Computed values

With r²SCAN+D3(BJ), we obtain for CsKGe2Br6 (Pm) a mean electron effective mass of 0.57 m_e.

Calculations on Na2ZrWS4 (P-6m2) with PET-OMAD-S (machine-learned potential) yield a lowest optical phonon at the zone centre (negative if imaginary) of 41.27 cm⁻¹.

Calculations on orthorhombic LiCuNiO2 (Pnma, No. 62) with PBE+U yield a net magnetic moment of 0.40 μB/atom.

With SevenNet-0 (machine-learned potential), we obtain for Ba$_3$Al$_2$ZrO$_8$ (Cm) (remark: without LO-TO splitting) a highest zone-center phonon frequency of 718 cm-1.